Within r2SCAN+rVV10 with HSE06 band edges, K on Hf's site in 1T-HfS2 (P-3m1) is found to have a transition level above valence band (+1/-1) of 0.60 eV and a transition level below conduction band (+1/-1) of 1.26 eV.
Sr on Hf's site next to Ta on Hf's site in monoclinic HfO2 (P21/c) (charge 0, spin 1/2, about C1 symmetry, nucleus: Hf with 7 O at 2.03 to 2.23 Å, 3.09 Å from the atom with the most spin) was studied in DD-PBE0 on HSE06 geometries (remark: the isotropic part lacks core polarization), where its isotropic ¹⁷⁷Hf hyperfine coupling a equals -6.97 MHz and its axial ¹⁷⁷Hf hyperfine coupling b (A∥ = a + 2b) equals -0.32 MHz.
A Zn atom (neighbours O at 2.02, 2.03, 2.03 and 2.17 Å; H at 1.83 Å; nearest metal Zn at 2.96 Å; 1.83 Å from the defect) at interstitial H (charge -1; as H on metal; nearest metals Zn at 1.8 Å, In at 2.0 Å, Zn at 2.6 Å, Ga at 2.8 Å and Ga at 2.9 Å) in In-Ga-Zn oxide (amorphous, 1:3:2 metal atomic ratio) was studied in r2SCAN meta-GGA (remark: such values missed their lab check; a learned potential made the glass; usually not the lowest form at this charge), where its quadrupole coupling C_Q of ⁶⁷Zn equals -7.6 MHz and its field-gradient asymmetry η equals 0.30.
Within HSE06 hybrid DFT, a pair made of a S-for-O substitution and a native O interstitial in quartz (SiO2) (P3_221) (charge -1, spin 1/2, about C1 symmetry, nucleus: O with 2 Si at 1.60 to 1.64 Å, 3.03 Å from the atom with the most spin) (remark: this charge is never the stable one) is found to have an isotropic ¹⁷O hyperfine coupling a of -2.12 MHz, an axial ¹⁷O hyperfine coupling b (A∥ = a + 2b) of -1.51 MHz, a quadrupole coupling eQVzz/h of ¹⁷O of -5.77 MHz, a field-gradient asymmetry η of 0.23, a net spin on the atom (in its Voronoi cell) of 0.010 electrons and a net p spin on the atom (in its PAW sphere) of 0.006 electrons.
A pair made of a Ca-for-Ga substitution and a Ga vacancy defect in β-Ga2O3 (at Ga sites with 4 O neighbors (average 1.84 Å) and 6 O neighbors (average 2.00 Å), spin moment 1 μB in the -1 charge state and 0 μB in the -2 charge state) was studied in HISS (remark: one charge is never the lowest (negative U); such values missed their lab check), where its vertical emission energy if radiative (electron capture at charge -1) equals 0.44 eV and its vertical photoionization energy (electron release from charge -2) equals 4.12 eV.
Within HSE06 ΔSCF on r2SCAN+rVV10 geometries, a Cl atom (bonded to Hf; Cl-Hf 2.33 Å) of intact adsorbed HfCl4 on bare 4H-SiC(11-20) (coverage 0.93 per nm²) (remark: not checked against measurements) is found to have a core-level Cl 2p3/2 binding-energy shift (relative to Cl bonded to Hf in gaseous HfCl4) of -1.60 eV.
A pair made of a Si-for-Hf substitution and an O vacancy defect in ordered Hf0.5Zr0.5O2 (Pc) (2Hf+1Zr-coordinated O site (mean 2.11 Å), net spin polarization 0 μB in the +2 charge state and 1 μB in the +1 charge state) was studied in HISS (remark: one charge is never the lowest (negative U); the host also self-traps holes; such values missed their lab check), where its vertical emission energy if radiative (hole capture at charge +1) equals 3.48 eV and its vertical photoionization energy (hole release from charge +2) equals 6.15 eV.
Within r2SCAN-D4//ωB97X-D3(BJ), the bimolecular oxidative-addition reaction between Mo(C6H6)(CO)2(g) and HCl(g) producing MoH(C6H6)Cl(CO)2(g) (remark: the same calculation in ωB97M-V missed its lab check on activation energies; part of the path wasn't followed, so the barrier may be higher) is found to have a transition-state enthalpy at 298 K (relative to the separated reactants, singlet path) of -74.6 kJ/mol.
The reaction Cl* + H* → HCl(g) (recombinative desorption) at two bonded surface atoms (Al-Cl and Sb-H) on otherwise uncovered (110) surface of AlSb (A = 1.61 nm² per surface cell) was studied in RPBE//r2SCAN+rVV10 (remark: r2SCAN+rVV10 missed its lab check on barriers), where its activation barrier equals 1.33 eV, its reverse barrier (from the adsorbed products) equals 0.15 eV and its overall barrier (largest rise from any state to a later one, desorption included) equals 1.33 eV.
A Zn atom (bonded to 4 O; 3.00 Å from the defect) at interstitial H (charge -1; as a hydroxyl; nearest metals Zn at 2.5 Å, Zn at 2.6 Å, Ga at 2.6 Å, Zn at 2.7 Å and Zn at 3.0 Å) in amorphous In-Ga-Zn oxide (In:Ga:Zn = 5:1:6) was studied in HSE06 on r2SCAN geometries (remark: such values missed their lab check; a learned potential made the glass; it may ionize in a larger cell; metals trap two of the electrons, and in HSE06 such forms are almost never as stable as charge +1; includes a lasting rearrangement of the glass), where its quadrupole coupling C_Q of ⁶⁷Zn equals 21.6 MHz.
Interstitial O (1.2 Å outside the electrode's outer plane; nearest its centre are O at 0.0 Å, W at 2.0 Å and W at 2.1 Å) in a stack of amorphous SiO2 between W(110) electrodes with 1.8 more O per nm² was studied in PBEsol on r2SCAN geometries (remark: atoms' shifts narrowly missed their lab check; one small model of the interface; the stack has a lower, rebuilt form), where its initial-state O 1s binding-energy shift caused by the defect (one atom 3.1 Å from the defect's centre) equals -0.09 eV, its initial-state Si 2p binding-energy shift caused by the defect (one atom 3.1 Å from the defect's centre) equals -0.11 eV, its initial-state Si 2p binding-energy shift caused by the defect (one atom 3.2 Å from the defect's centre) equals -0.09 eV, its initial-state O 1s binding-energy shift caused by the defect (mean over 2 atoms 3.2 Å from the defect's centre) equals -0.08 eV, its initial-state W 4f binding-energy shift caused by the defect (one atom 3.3 Å from the defect's centre) equals -0.08 eV and its initial-state O 1s binding-energy shift caused by the defect (one atom 3.4 Å from the defect's centre) equals -0.10 eV.
A pair made of a Si-for-Al substitution and a Si-for-Al substitution in θ-Al2O3 (C2/m) (charge -1, spin 1/2, on the Al site with 4 O at a mean 1.77 Å and the Al site with 6 O at a mean 1.93 Å, about Cs symmetry, nucleus: O with 4 Al at 1.82 to 2.00 Å, 3.71 Å from the atom with the most spin, mean of 2 alike) was studied in HSE06 hybrid DFT (remark: this charge is never the stable one), where its principal ¹⁷O hyperfine value (smallest in size) equals -28.8 MHz, its principal ¹⁷O hyperfine value (middle in size) equals -29.0 MHz, its principal ¹⁷O hyperfine value (largest in size) equals -38.8 MHz and its core-polarization part of the isotropic ¹⁷O hyperfine coupling equals 1.96 MHz.
the C40 TaSi2(0001) / 4 atomic planes of hcp Ru(0001) / C40 TaSi2(0001) junction (listed bottom to top, 1:3:1 surface-cell match, strain ≤ 1.3%, close-packed rows parallel) was studied in RPBE (remark: the same calculation in r2SCAN missed its lab check; an idealized interface; a layer is distorted or partly rebuilt; a lower structure may exist), where its work of adhesion (between the lower TaSi2 and the Ru) equals 4.42 J/m².
Within r2SCAN+rVV10, Cr_1 on clean GaN(10-10) (remark: this method missed its lab check on barriers; a lower site may have been missed; the adatom is metastable, as it's lower once it enters or rearranges the surface; assumes that the spin changes freely along the path) is found to have a hopping diffusion barrier in the easiest direction of 0.387 eV and a hopping diffusion barrier in the second easiest direction of 1.225 eV.
N adatom on Ir(111) precovered with 7.8 CO per nm² (in-plane cell area 1.03 nm²) was studied in RPBE//rev-vdW-DF2 (remark: the same calculation in rev-vdW-DF2 missed its lab check on clean surfaces), where its formation energy (against NH3(g) and H2(g)) equals 1.44 eV and its change in adsorption energy from the clean surface (positive if weaker) equals 0.54 eV.
A Ba-for-Nb substitution in ζ-Nb2O5 was studied in r2SCAN with HSE06 band edges, where its zero phonon line (electron capture at charge 0) equals 2.26 eV, its relaxation energy (electron capture at charge 0) equals 1.12 eV, its mean phonon energy (electron capture at charge 0) equals 81 meV, its lower bound on the Huang Rhys factor (electron capture at charge 0) equals 13.9, its classical barrier to nonradiative capture (electron capture at charge 0) equals 0.29 eV and its emission width at 300 K (electron capture at charge 0) equals 0.74 eV.
the reaction RuF5(g) + SiH3N(CH3)2(g) → Ru(N(CH3)2)F4(g) + SiH3F(g) (ligand exchange) was studied in ωB97M-V//ωB97X-D3(BJ) (remark: not checked against measurements), where its reaction enthalpy at 298 K equals -231.8 kJ/mol, its Gibbs energy of reaction at 100 °C and 1 bar equals -223.1 kJ/mol, its Gibbs energy of reaction at 200 °C and 1 bar equals -220.1 kJ/mol, its Gibbs energy of reaction at 300 °C and 1 bar equals -217.0 kJ/mol and its Gibbs energy of reaction at 400 °C and 1 bar equals -213.8 kJ/mol.
Within r2SCAN meta-GGA, a Ge-site vacancy close to the SiO2/Si0.25Ge0.75(001) interface with relaxed Si0.25Ge0.75 (Si0.25Ge0.75 side of interface 2, d = 4.7 Å, NN = 3 Ge + 1 Si) (remark: one site in one model; one charge is only metastable; includes a wider rearrangement of the stack; not converged with the cell's size; a broken-symmetry spin state; the same calculation in HSE06 missed its lab check) is found to have a transition level above valence band of Si0.25Ge0.75 (-2/-3) of 0.65 eV.
Within r2SCAN+rVV10, the reaction O(surface) + Br2(g) → 2 Br(surface) + 1/2 O2(g) on Br-substituted TiO2-terminated tetragonal SrTiO3(001), initially bare, with 0.8 O per nm² each swapped for 2 Br (surface area of 1.21 nm² per cell) (remark: not checked against measurements) is found to have a mean reaction energy (from zero up to this coverage) of -0.78 eV.
an As dangling bond (backed by one Al, one Ga and one In) with added NH2 near the interface of Al2O3 on As-terminated In0.5Ga0.5As(001) (1.1 Å below the upper Al2O3/As-terminated In0.5Ga0.5As(001) interface (interface 1), in the In0.5Ga0.5As) was studied in HSE06 hybrid DFT (remark: one site in one model; the site was built around H, so may be tight; a lower structure may be missing; the passivant also bonds to other atoms; not checked against measurements), where its binding energy (positive if bound) relative to a free NH2 radical (charge 0 before and after) equals 2.81 eV, its binding energy (positive if bound) relative to a free NH2 radical (Fermi level at the VBM of In0.5Ga0.5As) equals 2.26 eV, its binding energy (positive if bound) relative to a free NH2 radical (Fermi level at mid-gap of In0.5Ga0.5As) equals 2.52 eV and its binding energy (positive if bound) relative to a free NH2 radical (Fermi level at the CBM of In0.5Ga0.5As) equals 2.78 eV.
A Ga atom (bonded to 5 O; to 4 O without the defect; 2.56 Å from the defect) at interstitial H (charge +1; as a hydroxyl; nearest metals Ga at 2.5 Å, Ga at 2.6 Å, Ga at 2.6 Å, Ga at 2.7 Å and Ga at 3.3 Å) in a-GaZnO (Ga:Zn = 5:1) was studied in LAK on r2SCAN geometries (remark: such values missed their lab check; a learned potential made the glass; includes a lasting rearrangement of the glass), where its quadrupole coupling C_Q of ⁷¹Ga equals -13.3 MHz.
Within DD-PBE0 on r2SCAN geometries, Mo interstitial in hydrogenated amorphous silicon carbonitride (a-SiCN:H, 21 at.% H) (+3 charge state, Fermi level at the middle of the gap, averaged over supercells using the most stable site in each) (remark: not checked against measurements; the glass is a bond-switching model; the guest binds to a flaw of the glass in some cells; the glass settled further in some cells) is found to have a solution energy (against a free Mo atom) of -1.19 eV.
Within HSE06 on r2SCAN geometries, an In atom (bonded to 5 O and 1 H; to 5 O without the defect; 1.97 Å from the defect) at interstitial H (charge -1; as H on metal; nearest metals In at 1.9 Å, In at 2.0 Å, Zn at 2.5 Å, In at 3.0 Å and In at 3.6 Å) in In-Ga-Zn oxide (amorphous, 10:1:1 metal atomic ratio) (remark: such values missed their lab check, which had only other elements; a learned potential made the glass; usually not the lowest form at this charge) is found to have a quadrupole coupling C_Q of ¹¹⁵In of 203 MHz.
the gas-phase protolysis WH2Cp2 + HBr → WH2CpBr + CpH was studied in ωB97X-D3(BJ), where its W-C distance (reacting bond in the first reactant) equals 2.22 Å, its W-C Mayer bond order (reacting bond in the first reactant) equals 2.46, its Hirshfeld charge on the W in the first reactant equals 0.17 e, its H-Br distance (reacting bond in the second reactant) equals 1.42 Å and its H-Br Mayer bond order (reacting bond in the second reactant) equals 0.99.
Within ωB97M-V/SMD//B3LYP-D4, the aqueous oxidation of the Si-Si bond of SiF3-SiH2CH3 (a cluster model of carbon-doped silicon) by HO2⁻ (with 3 extra water molecules treated explicitly, 1 mol L⁻¹ etchant, oxidation via a multistep mechanism) (remark: this method missed its lab check; no saddle was found, so a constrained structure stands in for it) is found to have an electronic energy of the first transition state relative to the separated reactants (Si-O forms) of -26.4 kJ/mol.
Within r2SCAN+rVV10, a single In atom adsorbed on Cu(110) (remark: this method missed its lab check on barriers) is found to have a hopping diffusion barrier in the easiest direction of 0.212 eV, a hopping diffusion barrier in the second easiest direction of 0.717 eV and a barrier for exchange with a surface atom of 0.321 eV.
B diffusion along the Σ11 (332)[1-10] symmetric tilt grain boundary in bcc W was studied in r2SCAN meta-GGA (remark: this method missed its lab check), where its migration barrier of the interstitial B (along [1-10]) equals 2.51 eV and its migration barrier of the interstitial B (along [11-3]) equals 1.05 eV.
Within HSE06 hybrid DFT, a pair made of an Ag-for-Zn substitution and a F-for-O substitution in B4 ZnO (charge +1, spin 1/2, about Cs symmetry, nucleus: O with 3 Zn at 1.98 to 1.99 Å and 1 Ag at 2.14 Å, 2.14 Å from the atom with the most spin) is found to have an isotropic ¹⁷O hyperfine coupling a of -54.5 MHz, an axial ¹⁷O hyperfine coupling b (A∥ = a + 2b) of -39.0 MHz, a quadrupole coupling eQVzz/h of ¹⁷O of -4.32 MHz, a field-gradient asymmetry η of 0.04, a net spin on the atom (in its Voronoi cell) of 0.234 electrons and a net s spin on the atom (in its PAW sphere) of 0.008 electrons.
Within r2SCAN meta-GGA, Zn2SnO4 (P4122) doped with 3.1×10^21 cm^-3 Cl on O sites (6.25% substitution) (periodic array of neutral dopants, site beside 3 Zn and 1 Sn, at the undoped r2SCAN lattice, no spin-orbit coupling) (remark: not checked against measurements) is found to have a number of free electrons per dopant of 1.
the gas-phase conversion of W(NH2)2Br3 to W(NH2)3Br2 via protonolysis by NH3 with release of HBr was studied in PW6B95-D3(BJ)//ωB97X-D3(BJ) (remark: the same calculation in ωB97M-V missed its lab check on transition metals' reaction enthalpies; strong spin-orbit coupling is left out), where its reaction enthalpy at 298 K equals 35.4 kJ/mol.
The recoil ejection of F from the surface of clean Al(111) surface after addition of 3.6 F/nm² (outward normal impulse on an outermost fluorine atom bound to 1 surface aluminum atom, 0.83 nm² simulation cell at 0 K) was studied in r2SCAN+rVV10 on r2SCAN geometries (remark: the same calculation in r2SCAN missed its lab check on differences between elements' cohesive energies), where its frozen-atom removal energy (to take neutral F far away with every atom frozen) equals 6.57 eV.
Within rev-vdW-DF2, the band of the O-H stretch of hydrogen-bonded OH bonded to Si (4 modes per cell) at the reacting site before the step O-H* + Hf(NMe2)4 → O-Hf(NMe2)3* + HNMe2 on β-Si3N4(0001) functionalized with OH at 6.0/nm² and NH at 6.0/nm² (in-plane cell area of 1.5 nm²) (remark: not checked against measurements) is found to have an infrared intensity (per cell, field normal to the surface) of 23 km/mol.